DFT results

formula	case	theory	remark	stiffness tensor element c11 [GPa]	stiffness tensor element c22 [GPa]	stiffness tensor element c33 [GPa]	stiffness tensor element c23 [GPa]	stiffness tensor element c13 [GPa]	stiffness tensor element c12 [GPa]
Ba-substituted polar orthorhombic ZrO2 with Ba on 3.12% of cation sites and 1.56% of the O sites vacant to compensate it	(001) film at +1% biaxial strain, one quasi-random Zr31BaO63 cell, single domain, axis 1 the long one and 3 along the polarization as counted from fluorite	DFT-r2SCAN	not checked against measurements	273	339	342	107	77	90